Au2BInS4 (space group I-4) by WC → DOS within ~0.2 eV of E_F 0.066 states/eV per atom
Ti2InGe (space group P4/mmm) by DFT-LDA → DOS within ~0.2 eV of E_F 0.529 states/eV per atom, average v_F 3.828 10⁵ m/s
CrIr6Ti (space group P-6m2) by DFT-LDA → DOS within ~0.2 eV of E_F 0.537 states/eV per atom
BiS3Sc4 (space group I4/mmm), uniaxial strain ∥ [110]: +2% by DFT (PBEsol) → DOS within ~0.2 eV of E_F 0.475 states/eV per atom, ΔE vs. the undeformed cell 2.127 meV/atom, uniaxial stress σ (positive in tension) 1.838 GPa
fluorite-type iron disilicide by MS2 → DOS within ~0.2 eV of E_F 0.888 states/eV per atom, average v_F 4.144 10⁵ m/s
Ba2OsP2 (space group I4/mmm), under 2 GPa by r2SCAN meta-GGA → DOS within ~0.2 eV of E_F 0.443 states/eV per atom, near-E_F spin polarization -42.29 %, maximum spin magnetic moment on a single atom 0.386 μB
As2NbSn2Ti (space group P4mm), (001)-plane biaxial strain: +3% by r2SCAN meta-GGA → DOS within ~0.2 eV of E_F 0.383 states/eV per atom, ΔE vs. the undeformed cell 26.63 meV/atom, average in-plane normal stress (+ tensile, − compressive) 6.555 GPa
CuMgSe4Zn2 (space group I-42m), uniaxial strain ∥ [100]: -2% by AM05 (remark: doubtful: the average over energy may be far from the value at the Fermi level itself, and can even change the other way) → DOS within ~0.2 eV of E_F 0.625 states/eV per atom
Pt2In (space group P63/mmc) by AM05 → DOS within ~0.2 eV of E_F 0.311 states/eV per atom
AgIn2Sb (space group Amm2) by OFR2 (remark: doubtful) → DOS within ~0.2 eV of E_F 0.281 states/eV per atom
CoSi2Ti2 (space group P4/mbm) by optB88-vdW → DOS within ~0.2 eV of E_F 0.531 states/eV per atom
MoSi3Ti4 (space group Cmmm), under 8 GPa by rMS-RPBEl → DOS within ~0.2 eV of E_F 0.806 states/eV per atom